Within DFT-r2SCAN, Mn3 Ti1 V1 Zr1 (011̄2) (P3̄m1) is found to have a work function φ of 3.8 eV.

The (101) surface of orthorhombic CoTe2 (Pnnm) was studied in r2SCAN+D4, where its work function φ equals 4.7 eV.